[HSE06] Ba(OH)I in Pnma, F on O's site: transition level (+1/-1) above E_v = 3.10 eV, transition level (+1/-1) below E_c = 2.17 eV